First-principles data

Crystal  Space group  System  Functional  Remark  Result
A-type La2O3  -  complex formed by Si at the La position and F at the O position, lowest-energy configuration for each charge state  hybrid DFT (HSE06)  not checked against measurements  formation energy relative to the unstrained crystal at -1.5% hydrostatic volume strain, defect charge 0 41 meV; formation energy relative to the unstrained crystal at +1.5% hydrostatic volume strain, defect charge 0 -62 meV; formation enthalpy change of the defect in charge state 0 with -2% equibiaxial strain in the (001) plane -93 meV; formation enthalpy change of the defect in charge state 0 with +2% equibiaxial strain in the (001) plane -97 meV; strain-induced shift in formation energy for the lowest-energy defect orientation, uniaxial stress along [100], -1% strain, q = 0 -17 meV; strain-induced shift in formation energy for the lowest-energy defect orientation, uniaxial stress along [100], +1% strain, q = 0 -23 meV
silanol-terminated SiO2 (α-cristobalite, (101) face) with 4.9 single ≡Si–OH sites per nm²  -  surface O atom (bonded to Si, and to C of the adsorbate; 0.3 Å below the adsorbate-free surface's top heavy atom) beside reacted CH2 (turned into CH3 (with H from the slab, on O)), adsorbed at a surface density of 0.61 × 10¹⁴ per cm²  r2SCAN+rVV10  other products may be lower  interatomic distance between bonded O and Si atoms 1.63 angstrom; O–C(ads) bond length 1.43 angstrom
elementary step Ru(CH3)F4* + * → RuF4* + CH3* on Ru(0001)  -  -  harmonic transition-state theory on rev-vdW-DF2  this method missed its lab check on barriers; further bonds break past the saddle  log10 of the forward rate coefficient in s⁻¹ at 200 °C 10.3; log10 of the forward rate coefficient in s⁻¹ at 300 °C 10.7; log10 of the forward rate coefficient in s⁻¹ at 400 °C 11.0; log₁₀(k_−1/s⁻¹), reverse step, per site with θ = 1 for each reacting adsorbate, T = 300 °C 6.4
gas-phase dissociative ionization e⁻ + Fe(CO)4(SMe2) → Fe(CO)4 + Me2S⁺ + 2 e⁻  -  -  ωB97M-V//ωB97X-D3(BJ)  not checked against measurements; the double hybrid and the other functionals disagree; a ground state's spin is unsure  thermodynamic threshold energy at 0 K 9.62 eV
rutile TiO2  -  (100) film clamped to the lattice of RhO2, space group Pnn2  r2SCAN+rVV10  not checked against measurements  fraction of O character at the top of the valence band 1; titanium character of the conduction-band-edge states 0.95; oxygen character of the conduction-band-edge states 0.05
Ge–O bond-breaking reaction in aqueous OH⁻ etching of SiGe oxide, modeled by the Ge(OH)3-OSi(OH)3 cluster  -  extra explicit waters: 3, etchant: 1 M, mechanism: associative  ωB97M-V/SMD//B3LYP-D4  this method missed its lab check  E_elec(RC) rel. to isolated reactants -117.3 kJ mol⁻¹; ΔEel(separated reactants → TS1, Ge–O formation + H transfer) -99.7 kJ mol⁻¹; ΔE_elec of the intermediate (adduct) vs. separated reactants -126.9 kJ mol⁻¹; electronic energy of TS2 (Ge-O bond cleavage) relative to the separated reactants -94.6 kJ mol⁻¹; ΔE_elec of the product complex vs. separated reactants -104.9 kJ mol⁻¹
amorphous InGaZnO4 (cooled at 3 K/ps)  -  O atom (neighbours Ga at 1.81 Å (which has 4 O), Ga at 1.84 Å (4 O), Zn at 1.92 Å (4 O)), defect-free, quenched sample 4  DFT (r2SCAN)  not checked against measurements; a learned potential made the glass  initial-state O 1s core-level shift (CLS) from the mean O binding energy in the defect-free film -0.18 eV
gas-phase ion-pair formation e⁻ + WCpH → WH⁺ + Cp⁻ + e⁻  -  -  PBE0-D3(BJ)//ωB97X-D3(BJ)  not checked against measurements  thermodynamic threshold energy at 0 K 10.38 eV
the gas-phase dissociative ionization e⁻ + W(C6H6)(CO)2 → W(C6H6)(CO)⁺ + CO + 2 e⁻  -  -  ωB97M-V//ωB97X-D3(BJ)  not checked against measurements; far from the other functionals  thermodynamic threshold energy at 0 K 8.59 eV
bulk AlF3  R-3c  etch reaction AlF3(s) + HI(g) → AlF2I(g) + HF(g)  ωB97M-V//r2SCAN+rVV10  only r2SCAN+rVV10 has a lab check's verdict  energy change of the overall reaction per etched atom 3.58 eV
wurtzite Al0.75Sc0.25N with Ga on 8.33% of the cation sites  -  stress-free, one quasi-random Al32Sc12Ga4N48 cell, lowest unconstrained path found for polarization reversal in 48 formula units  r2SCAN+rVV10  not checked against measurements  barrier height for polarization switching 75.2 meV per formula unit
GaP  F-43m  Ge on Ga's site at the coherent twin boundary on (111), a rotation twin, charge +1, relative to its site in the bulk on the polar fault's lower-energy side  HSE06 on r2SCAN geometries (VASP)  not checked against measurements; uncertain by about 0.005 eV from the potential step across the fault  relative defect energy ΔE at a hexagonal (h) site 1.2 Å from the fault mid-plane towards the anion-polar face 0.006 eV; E_seg (cubic stacking, 2.0 Å from the fault midplane toward the cation face) -0.005 eV
Bi-substituted 3C-SiC (F-43m) at a doping level of 3.0×10²¹ atoms/cm³ (6.25% of Si lattice positions)  -  neutral dopants in a periodic supercell, undoped r2SCAN lattice parameters, without SOC  LAK on r2SCAN geometries  the same calculation in HSE06 missed its lab check  EF − E_VBM 2.979 eV; m*_opt (electrons) 0.427 m0; ħω_p 3.12 eV
polar orthorhombic (Pca21) Hf0.5Zr0.5O2 with Ga on 6.25% of the cation sites and compensating vacancies on 1.56% of the O sites  -  (111) film at 0% biaxial strain, one quasi-random Hf15Zr15Ga2O63 cell, single domain, axis 1 the long one and 3 along the polarization as counted from fluorite  DFT (r2SCAN)  not checked against measurements  elastic stiffness constant C44 75 GPa; elastic stiffness constant C55 63 GPa; elastic stiffness constant C66 102 GPa
hydroxylated monoclinic HfO2(-111), with 2.3 terminal OH and 2.3 bridging OH per nm²  -  band of the rock of CH3 bonded to N (the 3rd highest in wavenumber of 3 such; 2 modes per cell) at the reacting site after the step O-H* + SiMe2(NMe2)2 → O-SiMe2(NMe2)* + HNMe2, 1.3 nm² cell  DFT (PBEsol)  such values missed their lab check in r2SCAN+rVV10; the product may have lower forms  harmonic band position averaged over modes with intensities as weights 1088 cm^-1
Si at the Σ13 (431)[-111] symmetric tilt grain boundary in bcc Mo  -  one solute atom per 1.01 nm²  RPBE  the same calculation in r2SCAN missed its lab check  minimum segregation energy over all sites, relative to a substitutional site in bulk Mo (negative if bound) -0.70 eV
wurtzite AlN with Lu on 8.33% of the cation sites  -  stress-free, one quasi-random Al44Lu4N48 cell  r2SCAN+rVV10  -  ε⊥(0) relative to c at fixed strain 8.18; static dielectric constant parallel to c at constant strain, ε∥^S 9.93
vertical heterostructure of one PtS2 monolayer on one polar α-In2Se3-type Ga2S3 monolayer  -  PtS2 (1×1) on the four-coordinate face of the polar monolayer (1×1), the latter strained to match and polarized toward the interface  HSE06 on r2SCAN+rVV10 geometries  not checked against measurements  valence band maximum at 0.27 of the way from Γ to M relative to the upper vacuum level -5.812 eV; fraction of the VBM probability density in layer 1 from the bottom 100 %; fraction of the VBM probability density in layer 2 from the bottom 0.00 %; lowest conduction-band energy referred to the vacuum above (at 0.46 of the way from the zone centre to M) -4.346 eV; fraction of the CBM state localized on layer 1 from the bottom 2 %; fraction of the CBM state localized on layer 2 from the bottom 98 %
zincite (ZnO)  -  Pd at the Zn position, spin state with total moment 2 μB for defect charge +2 and 3 μB for defect charge +1  hybrid DFT (HSE06)  a lower electronic state was found; such values missed their lab check  reorganisation energy λ for q = +1, starting at the q = +2 equilibrium geometry 1.66 eV
the reaction CH2NH* → CHNH* + H* on Ru/Si-terminated CsCl-type RuSi(110)  -  -  harmonic transition-state theory on optB88-vdW//rev-vdW-DF2  the same calculation in rev-vdW-DF2 missed its lab check on barriers  log10 of the forward rate coefficient in s⁻¹ at 200 °C 6.3; log10 of the forward rate coefficient in s⁻¹ at 300 °C 7.5; log10 of the forward rate coefficient in s⁻¹ at 400 °C 8.4; log₁₀(k_−1/s⁻¹), reverse step, per site with θ = 1 for each reacting adsorbate, T = 300 °C 7.1; log10 of the probability of reaction per surface impingement from the gas at 300 °C -0.8
tetragonal rutile SnO2  -  Ga at the Sn position, q = -1  DFT (r2SCAN)  -  on-site IFC of Ga (softest axis) 11.3 eV/Å²; middle eigenvalue of the on-site force-constant matrix of Ga 12.0 eV/Å²; on-site spring constant k_max of gallium in the direction of greatest stiffness 18.8 eV/Å²
amorphous silicon oxycarbide with 9% C and no H (modelled as Si42C10O64)  -  reaction Si-C + H2O → Si-OH + H-C of one molecule with one Si-C bond, lowest found in a search over such bonds  r2SCAN on r2SCAN+rVV10 geometries  the same calculation in r2SCAN+rVV10 missed its lab check on reaction energies; the glass is a bond-switching model  ΔE_rxn (vs. free molecule + empty glass, negative = favourable) -1.92 eV
Si(100)-(2×1):Cl with one Cl per dimer atom  -  reaction Cl* + GeH4 → H* + GeH3Cl, surface cell area 1.18 nm², p = 10 Pa  transition-state theory on optB88-vdW//r2SCAN+rVV10  r2SCAN+rVV10 missed its lab check on sticking probabilities  log10(net TOF / s⁻¹) at 150 °C, without competing reactions -14.9; log10(net TOF / s⁻¹) at 250 °C, without competing reactions -11.7; log10(net TOF / s⁻¹) at 350 °C, without competing reactions -9.5; log10(net TOF / s⁻¹) at 450 °C, without competing reactions -7.9
H2S adsorption complex on clean Pd(111)  -  undissociated, 0.95 molecules/nm²  r2SCAN+rVV10  -  shortest bond from adsorbate S to surface Pd 2.29 angstrom; largest S-H bond length change, adsorbed minus free molecule 0.013 angstrom
ordered Hf0.5Zr0.5O2  Pc, no. 7  Hf-site vacancy, polar orthorhombic phase, Hf and Zr in alternate (001) planes, charge -3, spin 1/2, about C1 symmetry, nucleus: O with 1 Hf at 2.11 Å, 1 Zr at 2.14 Å and 1 O at 2.20 Å, with the most spin  r2SCAN on HSE06 geometries  this charge is never the stable one; in a test radical the isotropic part was over 25% off the all-electron value  ¹⁷O A_iso -92.0 MHz; ¹⁷O dipolar hyperfine coupling T (A∥ = a_iso + 2T) -118 MHz
gas-phase reaction POBr2⁻ → POBr⁻ + Br  -  -  ωB97M-V//ωB97X-D3(BJ)  not checked against measurements  E_diss at 0 K 3.29 eV
aqueous-phase reaction between H2O2 and Ge(OH)(GeH3)2(SiH3) forming H2O and Ge(OH)(GeH3)(SiH3)(OGeH3)  -  non-ionized species at 1 mol·L⁻¹ in pure water, solvent not modeled explicitly  ωB97M-V/C-PCM//B3LYP-D4  checked against only a few measurements  Gibbs free energy change for the reaction at 25 °C -357.2 kJ mol⁻¹
Cu(111) slab, initially bare, with N surface coverage of 18.2 atoms per square nanometre  -  reaction 1/2 N2(g) → N(surface), cell area 0.66 nm²  rev-vdW-DF2//r2SCAN+rVV10  r2SCAN+rVV10 missed its lab check; a rebuilt layer, which a real surface needn't reach  mean reaction energy between zero coverage and this coverage 1.17 eV; coverage-averaged reaction energy, 13.7 nm⁻² → this coverage 1.35 eV
the gas-phase dissociative ionization e⁻ + ZrCl(OH)3 → Zr(OH)3⁺ + Cl + 2 e⁻  -  -  CCSD(T)//ωB97X-D3(BJ)  not checked against measurements  thermodynamic threshold energy at 0 K 11.52 eV
Si0.5Ge0.5(100) with Si–OH and Ge–H on every dimer, alternating sides along the dimer row  -  O atom (in C2H4O2; bonded to C, and to Si of the surface) of reacted acetic acid (inserted into a surface Ge-Si bond), adsorbed at a surface density of 0.82 × 10¹⁴ per cm²  r2SCAN ΔSCF on r2SCAN+rVV10 geometries  one random arrangement of the alloy; other products may be lower  O 1s XPS peak position on a binding-energy scale zeroed at the adsorbate-free surface's vacuum level and calibrated with one measured line 536.28 eV
Sc(CH3C(CH2)CH3)Cl2* → ScCl2* + CH3C(CH2)CH3* on the Al/Sc-terminated Al3Sc(111) surface  -  -  r2SCAN+rVV10//rev-vdW-DF2  the same calculation in rev-vdW-DF2 missed its lab check; only an estimate, as no saddle converged  Ea from the adsorbed reactant 0.60 eV
gaseous MoHF3  -  name: trifluorohydridomolybdenum  r2SCAN-D4//ωB97X-D3(BJ)  not checked against measurements  vertical ionization potential 9.64 eV; adiabatic ionisation potential (AIP) 9.34 eV; vertical electron affinity 0.30 eV; adiabatic electron affinity 1.31 eV; vertical detachment energy (VDE) of the anion 2.29 eV